Compound & Symmetry & System & Theory & Remark & Result \\
\hline
K3Ta(O2)4 & I-42m & electrons & HSE06+SOC & - & highest power factor over relaxation time (with a coefficient of at least 100 microvolt per K, 300 K) 7.2 ×10¹⁰ W/(m K² s) \\
Mg2IrZn3 & R-3m & 193Ir Mössbauer spectrum & r²SCAN & - & quadrupole splitting (Ir) -1.13 mm/s; field gradient Vzz (Ir) -7.31 ×10²¹ V/m²; field gradient's asymmetry (Ir) 0.00 \\
AuZn6Ga & P-1 & 197Au Mössbauer spectrum & r²SCAN & - & quadrupole splitting (Au) 2.77 mm/s; field gradient Vzz (Au) 26.1 ×10²¹ V/m²; field gradient's asymmetry (Au) 0.09 \\
2H-silver aluminum oxide & - & substitutional Si impurity at the Al site, at the chemical potentials of the host's decomposition phases & r2SCAN with HSE06 band edges & further charges may be stable & formation energy with Fermi level in mid gap 1.14 eV \\
tantalum dioxide (TaO₂) & I4₁/a, no. 88 & - & r2SCAN+SOC & The undoped crystal's own electrons and holes change the coefficient by 10 μV/K or more up to 10¹⁹ per cm³ at 600 K and up to 10²⁰ at 900 K, and the second set's often at heavier doping and lower temperature too. Those values, of which some even have their sign reversed, hang on the gap, and on giving electrons and holes the same relaxation time. r2SCAN usually makes a gap too narrow. HSE06 gives these bands a gap of 1.32 eV; The holes are so heavy that they may hop rather than move in bands, which the calculation assumes & undoped conductivity over relaxation time (a, 300 K) 1.1e-05 ×10¹⁸ per Ω m s; undoped conductivity over relaxation time (a, 600 K) 0.021 ×10¹⁸ per Ω m s; undoped conductivity over relaxation time (a, 900 K) 0.31 ×10¹⁸ per Ω m s; undoped conductivity over relaxation time (c, 300 K) 1.7e-05 ×10¹⁸ per Ω m s \\
TaVO₅ & P2₁/c, no. 14 & vanadium-on-Ta antisite defect, site multiplicity 4, Wyckoff letter e, coordinates 0.06 0.25 0.36 & r2SCAN with HSE06 band edges & - & emission width at 300 K (hole capture at charge -1) 0.65 eV \\
1:2 ordered perovskite barium magnesium niobate & - & substitutional Ti impurity at the Nb site, under the most favorable growth conditions for the defect & r2SCAN with HSE06 band edges & - & formation energy with Fermi level in mid gap -0.16 eV \\
Cu₅Au & Amm2, no. 38 & recoil-free γ-ray resonance absorption by gold-197 & r²SCAN & - & quadrupole splitting (Au) -1.08 mm/s; field gradient Vzz (Au) -10.2 ×10²¹ V/m²; field gradient's asymmetry (Au) 0.00 \\
ErAs on InGaP2(001) & - & - & r2SCAN with HSE06 band edges & this method failed a lab check: a barrier's change between two contacts on one III–V crystal; this method failed a lab check: a barrier's change between two nitrides or other such compounds on Si or Ge; 4f levels left out & electron barrier 0.76 eV; hole barrier 0.97 eV \\
Ruddlesden-Popper strontium orthotitanate & - & substitutional Al impurity at the Ti site, under the most favorable growth conditions for the defect & r2SCAN with HSE06 band edges & further charges may be stable & formation energy with Fermi level in mid gap -0.12 eV \\
BaAuZn₂Al & Imm2, no. 44 & - & r²SCAN & - & quadrupole coupling size (Au) 194 MHz; highest NQR line (Au) 98.7 MHz \\
Ba₃AgZn & C2/m, no. 12 & - & r²SCAN & - & field gradient Vzz (Ag) -4.17 ×10²¹ V/m²; field gradient's asymmetry (Ag) 0.16; field gradient Vzz (Zn) -4.30 ×10²¹ V/m²; field gradient's asymmetry (Zn) 0.74; quadrupole coupling size (Zn) 12.7 MHz; highest NQR line (Zn) 3.50 MHz \\